First-principles data

[DFT-LDA] BaSrPb2Te4 [P2/m]: atomic volume = 35.2 Å³/atom
[v2-sregTM] Ti-W-Al compound Ti5W4Al [P4/mmm]: density of states within about 0.2 eV of the Fermi energy = 1.224 states/eV per atom